Computed values

1. monoclinic hafnium dioxide (P21/c, No. 14), Ni in an interstitial position (Ni(i)), spin magnetic moments of 0 and 1 μB in charge states 0 and -1, respectively: DD-r2SCAN (remark: a lower electronic state was found; one charge is never the lowest (negative U); such values missed their lab check) lattice relaxation energy in charge state 0, starting from the relaxed structure of charge state -1 1.25 eV, mean number of phonons emitted (Huang–Rhys factor) on relaxing in charge state 0 from the charge -1 geometry 30, effective phonon energy ħΩ in charge state 0, along the 0/-1 configuration coordinate 36 meV, effective phonon energy ħΩ in charge state -1, along the 0/-1 configuration coordinate 32 meV
2. monoclinic ZrO2 (P21/c), C on O's site, on the O site with 3 Zr neighbours at a mean 2.09 Å, net spin 2 μB at charge +2 and 1 μB at charge +1, in a metastable form at charge +1: HSE (remark: one charge is never the lowest (negative U); the spin is unsure; such values missed their lab check) lattice relaxation energy in charge state +2, starting from the relaxed structure of charge state +1 1.07 eV, mean number of phonons emitted (Huang–Rhys factor) on relaxing in charge state +2 from the charge +1 geometry 23, effective phonon energy ħΩ in charge state +2, along the +2/+1 configuration coordinate 40 meV, lattice relaxation energy in charge state +1, starting from the relaxed structure of charge state +2 1.03 eV, mean number of phonons emitted (Huang–Rhys factor) on relaxing in charge state +1 from the charge +2 geometry 23, effective phonon energy ħΩ in charge state +1, along the +2/+1 configuration coordinate 39 meV
3. bixbyite indium sesquioxide (Ia-3, No. 206), Ti–vacancy complex (TiIn–VO), In site, CN = 6 (O), d_avg = 2.19 Å, M = 1 μB (q = +2), 0 μB (q = +1), metastable at q = +1: HISS (remark: a lower state was found; one charge is never the lowest (negative U); the pair isn't bound at some charges; from an extrapolated curve; such values missed their lab check) lattice relaxation energy in charge state +1, starting from the relaxed structure of charge state +2 0.61 eV, mean number of phonons emitted (Huang–Rhys factor) on relaxing in charge state +1 from the charge +2 geometry 26
4. zinc-blende GeSi (F-43m), Ag on Ge's site: HSE (remark: unreliable, as a larger cell changes the relaxation energy greatly) reorganization energy for electron capture by the q = 0 defect 0.19 eV
5. sinoite (disilicon dinitride oxide), Si-site vanadium, spin magnetic moments of 0 and 1 μB in charge states +1 and 0, respectively: HISS (remark: such values missed their lab check) lattice relaxation energy in charge state +1, starting from the relaxed structure of charge state 0 0.97 eV, mean number of phonons emitted (Huang–Rhys factor) on relaxing in charge state +1 from the charge 0 geometry 14, effective phonon energy ħΩ in charge state +1, along the +1/0 configuration coordinate 59 meV, lattice relaxation energy in charge state 0, starting from the relaxed structure of charge state +1 0.99 eV, mean number of phonons emitted (Huang–Rhys factor) on relaxing in charge state 0 from the charge +1 geometry 15, effective phonon energy ħΩ in charge state 0, along the +1/0 configuration coordinate 59 meV
6. alpha-aluminium oxide (R-3c, No. 167), Hf–H complex (Hf(Al)–H(i)), M_tot = 0 μ_B at q = +2, M_tot = 1 μ_B at q = +1, metastable state at q = +1: r²SCAN (remark: one charge is never the lowest (negative U); the pair isn't bound at some charges; such values missed their lab check) lattice relaxation energy in charge state +2, starting from the relaxed structure of charge state +1 1.12 eV, mean number of phonons emitted (Huang–Rhys factor) on relaxing in charge state +2 from the charge +1 geometry 15, effective phonon energy ħΩ in charge state +2, along the +2/+1 configuration coordinate 62 meV, effective phonon energy ħΩ in charge state +1, along the +2/+1 configuration coordinate 61 meV, spectral width of the emission at T = 0 K (h⁺ capture, initial q = +1) 0.69 eV
7. wurtzite AlN (P63mc), C on Al's site, net spin 1 μB at charge +2 and 0 μB at charge +1: r²SCAN (remark: one charge would lose its carrier to a band; such values missed their lab check) lattice relaxation energy in charge state +1, starting from the relaxed structure of charge state +2 1.26 eV
8. beta-trisilicon tetranitride, B–vacancy complex (BSi–VN), at the N site with 3 Si neighbors (average distance 1.73 Å), spin moment 0 μB in the +2 charge state and 1 μB in the +1 charge state: DD-r2SCAN (remark: one charge is never the lowest (negative U); such values missed their lab check) lattice relaxation energy in charge state +2, starting from the relaxed structure of charge state +1 1.98 eV, mean number of phonons emitted (Huang–Rhys factor) on relaxing in charge state +2 from the charge +1 geometry 61, effective phonon energy ħΩ in charge state +2, along the +2/+1 configuration coordinate 30 meV, lattice relaxation energy in charge state +1, starting from the relaxed structure of charge state +2 2.26 eV, mean number of phonons emitted (Huang–Rhys factor) on relaxing in charge state +1 from the charge +2 geometry 55, effective phonon energy ħΩ in charge state +1, along the +2/+1 configuration coordinate 38 meV
9. rutile SnO2 (P42/mnm), Ag on Sn's site, net spin 1 μB at charge 0 and 2 μB at charge -1: r²SCAN (remark: such values missed their lab check) lattice relaxation energy in charge state 0, starting from the relaxed structure of charge state -1 0.66 eV, mean number of phonons emitted (Huang–Rhys factor) on relaxing in charge state 0 from the charge -1 geometry 12, effective phonon energy ħΩ in charge state 0, along the 0/-1 configuration coordinate 43 meV, lattice relaxation energy in charge state -1, starting from the relaxed structure of charge state 0 0.77 eV, mean number of phonons emitted (Huang–Rhys factor) on relaxing in charge state -1 from the charge 0 geometry 14, effective phonon energy ħΩ in charge state -1, along the 0/-1 configuration coordinate 45 meV
10. HfZrO4 (Pc), F on O's site, on the O site with 1 Hf + 2 Zr neighbours at a mean 2.11 Å, net spin 1 μB at charge 0 and 0 μB at charge -1: HISS (remark: from an extrapolated curve; such values missed their lab check) lattice relaxation energy in charge state -1, starting from the relaxed structure of charge state 0 1.12 eV, mean number of phonons emitted (Huang–Rhys factor) on relaxing in charge state -1 from the charge 0 geometry 33
11. elemental silicon, C–Cr complex (C(Si)–Cr(i)), M_tot = 5 μ_B at q = +1, M_tot = 4 μ_B at q = 0, metastable state at q = +1: HSE (remark: the pair isn't bound at some charges; such values missed their lab check) lattice relaxation energy in charge state +1, starting from the relaxed structure of charge state 0 0.48 eV, mean number of phonons emitted (Huang–Rhys factor) on relaxing in charge state +1 from the charge 0 geometry 19, effective phonon energy ħΩ in charge state +1, along the +1/0 configuration coordinate 25 meV, effective phonon energy ħΩ in charge state 0, along the +1/0 configuration coordinate 19 meV
12. 3C-SiC (F-43m), Rh on Si's site, net spin 1 μB at charge 0 and 2 μB at charge -1: HISS (remark: such values missed their lab check) lattice relaxation energy in charge state 0, starting from the relaxed structure of charge state -1 0.33 eV, mean number of phonons emitted (Huang–Rhys factor) on relaxing in charge state 0 from the charge -1 geometry 5.3, effective phonon energy ħΩ in charge state 0, along the 0/-1 configuration coordinate 53 meV, lattice relaxation energy in charge state -1, starting from the relaxed structure of charge state 0 0.34 eV, mean number of phonons emitted (Huang–Rhys factor) on relaxing in charge state -1 from the charge 0 geometry 5.3, effective phonon energy ħΩ in charge state -1, along the 0/-1 configuration coordinate 57 meV